Simulation summary

DFT-HSE06 gives the Be_Si defect in 4H-SiC (on the hexagonal site of Si, net spin 2 μB at charge 0 and 1 μB at charge -1) (remark: the spin is unsure) a transition level above valence band (0/-1) of 0.35 eV and a transition level below conduction band (0/-1) of 2.79 eV. In experiments on SiC (6H, P63mc), the defect level above the valence band is 0.38 eV (for Be, acceptor, Hall analysis) and the defect level above the valence band is 0.4 eV (for Be, acceptor, one of several levels listed).